Calculated properties

[HSE] HfO2 in Pca21, Si on Hf's site next to Y on Hf's site, charge 0, spin 1/2, about C1 symmetry, nucleus: O with 1 Si at 1.71 Å and 3 Hf at 2.28 to 2.72 Å, 2.53 Å from the atom with the most spin (remark: a lower, rearranged state exists; the electron may be partly the host's own): Fermi contact hyperfine coupling a_iso of ¹⁷O = -6.00 MHz, ¹⁷O anisotropic hfi parameter (A∥ − a)/2 = -4.94 MHz, ¹⁷O NQCC = -4.49 MHz, asymmetry parameter of the electric-field-gradient (EFG) tensor = 0.29, N↑ − N↓ in the atom's Voronoi cell = 0.026 electrons, Ns↑ − Ns↓ in the atom's PAW sphere = 0.001 electrons